Computed values

DFT (LDA) predicts that Ba1 Hf1 O6 Sr1 Ti1 [#123] (remark: doubtful: it includes the strain energy of another functional's geometry) has an energy relative to the P42/mmc ordering of -5.162 meV/atom.